Calculated properties

compound	functional	remark	result
gas-phase reaction Zr(vinyl)(OMe)3 → Zr(OMe)3 + vinyl	r2SCAN-D4//PBE0-D3(BJ)	not checked against measurements	enthalpy of bond dissociation at 298 K 308.0 kJ/mol
AlBr2Cl(ads) on Al3Ta(110) with Al termination	optB88-vdW//rev-vdW-DF2	the same calculation in rev-vdW-DF2 missed its lab check	adsorption energy (negative values indicate binding) -2.37 eV; ΔEf [Al(s), HBr(g), HCl(g), H2(g) reference] -5.64 eV